Simulation summary

A15 AsV3 (Pm-3n, No. 223)
functional: BEEF-vdW
lowest ω_opt(Γ) (< 0 if imaginary): 151.3 1/cm